According to HSE06 ΔSCF on r2SCAN+rVV10 geometries, an O atom (in C7H12HfNO; bonded to H and Hf, and to Zr of the surface; accepting an H bond from O) of the adsorbed product of the step O-Hf(C5H5)(NMe2)2* + H2O → O-Hf(C5H5)(NMe2)(OH)* + HNMe2 (earlier: HfCp(NMe2)3 binds at O-H and loses NMe2 as HNMe2) on hydroxylated monoclinic ZrO2(-111), with 4.5 bridging OH per nm² (coverage 0.75 per nm²) (remark: not checked against measurements; the product may have lower forms) has a XPS chemical shift of O 1s vs. O bonded to 2 H in H2O(g) of -3.18 eV.
At the DFT-PBEsol level, the band of the Ga-O stretch of OH bonded to Ga (the higher in wavenumber of 2 such; one mode per cell) on amorphous InGaZnO4 surface with 6.9 OH groups per nm² (1.2 nm² per periodic cell) (remark: one small patch, and a learned potential made the glass) shows a mean length of the bonds involved in the stretch of 1.785 angstrom.
According to DFT (LDA), tetragonal (P42/nmc) ZrO2 doped with 12.5 at.% Ge (cation basis) (stress-free, Zr28Ge4O64 SQS supercell, one configuration) (remark: not checked against measurements; the tetragonal cell is distorted, and is tetragonal only on average) has a smallest pseudocubic lattice constant of 4.992 angstrom, a middle pseudocubic lattice parameter of 5.015 angstrom and a longest edge of the pseudocubic cell of 5.155 angstrom.
According to transition-state theory on HSE06-D3(BJ)//r2SCAN+rVV10, the reaction O-H* + MoO2Cl2 → O-MoO2Cl* + HCl at a full inhibitor layer of butyltrihydroxysilane (bound by Si(nBu)(OH)3 + H* → SiC4H11O2* + H2O; 2.8 per nm²), less one molecule per cell, on OH-terminated amorphous SiO2 (4.1 OH nm⁻²) (surface cell area 1.45 nm², p = 10 Pa) (remark: not checked against measurements; one patch of a glass that a learned potential made; the slab has a lower form; with estimated vibrations) has an Arrhenius activation energy at 400 °C, relative to the adsorbed state of 0.46 eV, a log10 of the rate constant from the adsorbed state in s⁻¹ at 400 °C of 9.8, a log10 of the backward rate constant (s⁻¹) at 400 °C of 9.4, an Arrhenius activation energy for product desorption into the gas phase at 400 °C of 0.42 eV, a log10 k in s⁻¹ for the product desorption step at 400 °C of 13.1 and a log10 of the reaction probability at 400 °C of -0.9.
At the DFT-PBEsol level, the Mg interstitial (Mg_i) in rutile SnO2 (in the most stable geometry along its diffusion pathway) (remark: not checked against measurements) shows a defect relaxation volume in charge state +2 at EF = E_VBM of 8.3 Å³ and a ΔV_rel (q = +2, EF = EC) of 25.5 Å³.
At the RPBE//r2SCAN+rVV10 level, the reaction SiH3* → SiH2* + H* (decomposition of an adsorbed fragment; the group's H moves to a surface Ge atom that is bonded to its site, and its Si atom bonds to a surface Ge atom that is bonded to its site) at neighbouring atoms of two dimers in one row (Ge-SiH3 and Ge-H) on Ge(001)-(2×1), bare except at the reaction site (in-plane supercell area 2.56 nm²) (remark: not checked against measurements) shows a reaction energy to the product at the most stable site found of 0.09 eV.
At the detailed balance with unit sticking on r2SCAN+rVV10//rev-vdW-DF2 level, C2H6 on the Si-terminated PtSi(011) surface (axes b < a < c) (remark: the same calculation in rev-vdW-DF2 missed its lab check on binding energies) shows a base-10 logarithm of the desorption rate constant in s⁻¹ at 200 °C of 11.4, a base-10 logarithm of the desorption rate constant in s⁻¹ at 300 °C of 11.7 and a base-10 logarithm of the desorption rate constant in s⁻¹ at 400 °C of 11.9.
According to harmonic transition-state theory on r2SCAN+rVV10//rev-vdW-DF2, Si(CH3)2* → SiCH3* + CH3* on Ir(111) (remark: the same calculation in rev-vdW-DF2 missed its lab check on barriers) has a log10(kf/s⁻¹) at 200 °C of 10.6, a log10(kf/s⁻¹) at 300 °C of 10.8, a log10(kf/s⁻¹) at 400 °C of 11.0 and a lg(k_rev/s⁻¹) at 300 °C, site-normalised, unit coverages of 6.2.